Simulation summary

At the r2SCAN+U level, a (100) slab of Mo3K6RbO13 (No. 2) shows an adsorption energy of H on an anion of -2.78 eV.